LDA (VWN) predicts that ordered LaCl1.5I1.5 (Amm2, #38) (remark: doubtful) has a hole mass (harmonic mean over directions) of 0.803 m_e.
RPBE predicts that TlYS2 (R-3m, #166) has a hole mass (harmonic mean over directions) of 0.391 m_e.
SCAN gives InGaAl2O6 (R3, #146) (under biaxial strain of -1.2% in the (0001) plane) (remark: doubtful) a hole mass (harmonic mean over directions) of 1.694 m_e.
PBEsol predicts that Mg2Cd4S3Se3 (P3m1) (at 6 GPa) has a hole mass (harmonic mean over directions) of 0.384 m_e.
r²SCAN predicts that Mg3GaAlO6 (R3m, #160) (uniaxial strain ∥ [0001]: +1.5%, transverse dimensions constant) (remark: doubtful) has a hole mass (harmonic mean over directions) of 2.904 m_e.
PBEsol predicts that K2Ag2SeTe (P4mm, #99) (remark: doubtful) has a hole mass (harmonic mean over directions) of 0.280 m_e.
PBE gives BaCaHf2O6 (Imm2, #44) (remark: doubtful) a hole mass (harmonic mean over directions) of 2.342 m_e.
PBEsol gives Al2S3 (R3, #146) a hole mass (harmonic mean over directions) of 1.367 m_e.